DFT results

1. Sc6O5N in Pmmm: r²SCAN spread of SC gap Δ(k) over the FS, r2SCAN 76 %, clean-limit coherence length (r2SCAN) 40 nm, London penetration depth λ<sub>L</sub> in the clean limit 43 nm, electron–phonon coupling constant times mean square phonon energy in r2SCAN 863 meV², logarithmic average phonon frequency ω<sub>log</sub> in r2SCAN 23.7 meV
2. Ac<sub>2</sub>PbSe in #63: r²SCAN spread of SC gap Δ(k) over the FS, r2SCAN 67 %, clean-limit coherence length (r2SCAN) 163 nm, λ<sub>L</sub> (clean limit, r2SCAN) 99 nm, λ⟨ω²⟩ 53 meV², logarithmic average phonon frequency ω<sub>log</sub> in r2SCAN 7.5 meV
3. Ta<sub>2</sub>V<sub>3</sub>Ge in #166: r²SCAN spread of SC gap Δ(k) over the FS, r2SCAN 49 %, clean-limit coherence length (r2SCAN) 46 nm, λ<sub>L</sub> (clean limit, r2SCAN) 81 nm, electron–phonon coupling constant times mean square phonon energy in r2SCAN 314 meV², logarithmic average phonon frequency ω<sub>log</sub> in r2SCAN 18.4 meV
4. Ra<sub>8</sub>Hg<sub>4</sub>Sn<sub>3</sub>Bi in #123: r²SCAN spread of SC gap Δ(k) over the FS, r2SCAN 190 %, clean-limit coherence length (r2SCAN) 548 nm, λ<sub>L</sub> (clean limit, r2SCAN) 104 nm, λ⟨ω²⟩ 16 meV², logarithmic average phonon frequency ω<sub>log</sub> in r2SCAN 3.5 meV